Q: What does LDA give for Ta3Nb5 in Pmmm?
A: The ΔHf is 0.00 eV/atom.

Q: What does PET-OMAD-S (machine-learned potential) give for InGaAl6As8 in Imm2?
A: The ΔHf is -0.38 eV/atom.

Task: estimate the PBE+D3(BJ) result for a 2D slab of monoclinic Bi2Sb4Te9 in #12 (1-layer-thick film).
Answer: ΔHf -0.07 eV/atom

Task: estimate the LDA result for hexagonal WHfN2 in #174 (remark: doubtful: it includes the strain energy of another functional's geometry).
Answer: ΔHf -1.46 eV/atom

Q: What does LDA give for Pb2ZrTiO6 in P4mm (remark: doubtful: it includes the strain energy of another functional's geometry)?
A: The ΔHf is -2.71 eV/atom.

Q: What does GGA-PBE give for trigonal GaIn2Sc3N6 in #156?
A: The ΔHf is -0.85 eV/atom.

Task: estimate the LDA result for orthorhombic AlBPN in #24.
Answer: ΔHf -0.64 eV/atom

Task: estimate the GGA-PBE result for Pb2SSe in Cm.
Answer: ΔHf -0.50 eV/atom

Q: What does PBE+D3(BJ) give for a 2D slab of monoclinic PtTiSTe3 in #6 (1-layer-thick film)?
A: The ΔHf is -0.49 eV/atom.

Task: estimate the r²SCAN result for monoclinic Zr5HfN4 in #6.
Answer: ΔHf -1.65 eV/atom

Q: What does GGA-PBEsol give for CsK in P4/mmm?
A: The ΔHf is 0.00 eV/atom.

Task: estimate the GGA-PBE result for Ti3SnO8 in R-3 (remark: doubtful: it includes the strain energy of another functional's geometry).
Answer: ΔHf -2.46 eV/atom

Q: What does GGA-PBEsol give for zinc-blende SnGe?
A: The ΔHf is 0.03 eV/atom.

Q: What does GGA-PBE give for monoclinic In2Sc2AlYN6 in #5?
A: The ΔHf is -0.90 eV/atom.

Task: estimate the GGA-PBE result for trigonal Mo3Ti3C4Si2 in #156 (remark: doubtful: it includes the strain energy of another functional's geometry).
Answer: ΔHf -0.50 eV/atom

Q: What does GGA-PBE give for orthorhombic MoW2Si6 in #21 (remark: doubtful: it includes the strain energy of another functional's geometry)?
A: The ΔHf is -0.33 eV/atom.